compound & functional & d(W_ads–Si_surf), shortest [angstrom] & shortest bond from adsorbate W to surface W [angstrom] & d(C_ads–Si_surf), shortest [angstrom] & tungsten–carbon bond length in the adsorbate [angstrom] & carbon–hydrogen bond length in the adsorbate [angstrom] \\
\hline
W(CH2) adspecies on the Si termination of tetragonal WSi2(112) & rev-vdW-DF2 & 2.50 & 3.07 & 1.90 & 2.14 & 1.10 \\